First-principles data

We ran rMS-RPBEl on the Fe-Sn-Pb compound FeSnPb (space group Ima2, #46) (magnetic moments reversed on every other (001) plane) and found that its total magnetic moment per atom is 0.00 μB/atom.
When Ti4MoCu3 (space group P4/mmm) is calculated with PBEsol, the total magnetic moment per atom is 0.22 μB/atom.
We ran HSE06 on S₄Te₄VW₃ (space group P3m1, #156) and found that its total magnetic moment per atom is 0.15 μB/atom.
We ran TM on the Fe-Co-Pd compound Fe₃Co₃Pd₂ (space group P4mm, #99) (at p = 6 GPa) and found that its total magnetic moment per atom is 1.77 μB/atom.
When the manganese cobalt germanide Mn₃Co₄Ge (space group P4/mmm, #123) is calculated with r2SCAN, the total magnetic moment per atom is 1.68 μB/atom.
When the rubidium silver holmium fluoride Rb₂AgHoF₆ (space group I4/m, #87) is calculated with mBEEF, the total magnetic moment per atom is 0.40 μB/atom.
When HfZr2CrC4 (space group P1) (Cm order) is calculated with PBEsol, the total magnetic moment per atom is 0.18 μB/atom.
When the Fe-Pb compound Fe₅Pb (space group P4/mmm, #123) (magnetic moments reversed on every other (110) plane) is calculated with HSE06, the total magnetic moment per atom is 0.00 μB/atom.